Q: What does TASK on r2SCAN geometries give for Pmc2₁ MgZnO$_{2}$ with an W-for-Mg substitution level of 3.12% (6.6×10²⁰ cm⁻³) (ordered alloy, periodic array of neutral dopants, at the undoped r2SCAN lattice, site symmetry m, no spin-orbit coupling) (remark: not checked against measurements; another form is close in energy, and other methods may prefer it)?
A: The supercell magnetic moment per dopant atom is 2.83 μ_B, the on-site magnetic moment of tungsten is 2.00 μ_B and the magnetization on the sites adjacent to W is 0.18 μ_B.

Task: estimate the r²SCAN result for tungsten-doped rutile GeO$_{2}$ (P42/mnm), 6.25% Ge-site substitution, 2.2×10²¹ cm⁻³ (periodic array of neutral dopants, at the undoped r2SCAN lattice, site symmetry mmm, no spin-orbit coupling) (remark: not checked against measurements; another form is close in energy, and other methods may prefer it; dopant states pin the Fermi level, so the carrier count is an estimate).
Answer: supercell magnetic moment per dopant atom 1.96 μ_B, on-site magnetic moment of tungsten 1.47 μ_B and magnetization on the sites adjacent to W 0.05 μ_B

Task: estimate the HSE06 on r2SCAN geometries result for ZnO:V (P63mc, [V] = 2.6×10²¹ cm⁻³, 6.25% of Zn sites) (periodic array of neutral dopants, at the undoped r2SCAN lattice, no spin-orbit coupling) (remark: not checked against measurements; unreliable, as the coarse k-mesh may polarize the carriers falsely).
Answer: supercell magnetic moment per dopant atom 2.27 μ_B, on-site magnetic moment of vanadium 1.87 μ_B and magnetization on the sites adjacent to V 0.02 μ_B

Q: What does LAK on r2SCAN geometries give for InAlP2 (P-4m2) with Ge on 3.12% of the Al sites (3.4×10²⁰ cm⁻³) (ordered alloy, periodic array of neutral dopants, at the undoped r2SCAN lattice, no spin-orbit coupling) (remark: not checked against measurements)?
A: The supercell magnetic moment per dopant atom is 0.99 μ_B, the on-site magnetic moment of germanium is 0.20 μ_B and the magnetization on the sites adjacent to Ge is 0.31 μ_B.

Q: What does LAK on r2SCAN geometries give for Si3Ge (P-4m2) with Zn on 2.08% of the Si sites (7.5×10²⁰ cm⁻³) (ordered alloy, periodic array of neutral dopants, site beside 2 Si and 2 Ge, at the undoped r2SCAN lattice, site symmetry mm2, no spin-orbit coupling) (remark: not checked against measurements; another form is close in energy, and other methods may prefer it; its carriers are neither clearly free nor bound)?
A: The supercell magnetic moment per dopant atom is 1.25 μ_B, the on-site magnetic moment of zinc is 0.09 μ_B and the magnetization on the sites adjacent to Zn is 0.28 μ_B.

Q: What does LAK on r2SCAN geometries give for 3C-SiC (F-43m) with O on 1.56% of the Si sites (7.6×10²⁰ cm⁻³) (periodic array of neutral dopants, at the undoped r2SCAN lattice, site symmetry mm2, no spin-orbit coupling) (remark: not checked against measurements)?
A: The supercell magnetic moment per dopant atom is 2 μ_B, the on-site magnetic moment of oxygen is 0.13 μ_B and the magnetization on the sites adjacent to O is 0.81 μ_B.

Task: estimate the HSE06 on r2SCAN geometries result for MgZnO2 (Pmc21) with W on 6.25% of the Zn sites (1.3×10²¹ cm⁻³) (ordered alloy, periodic array of neutral dopants, at the undoped r2SCAN lattice, site symmetry 1, no spin-orbit coupling) (remark: not checked against measurements; another form is close in energy, and other methods may prefer it).
Answer: supercell magnetic moment per dopant atom 2 μ_B, on-site magnetic moment of tungsten 1.44 μ_B and magnetization on the sites adjacent to W 0.10 μ_B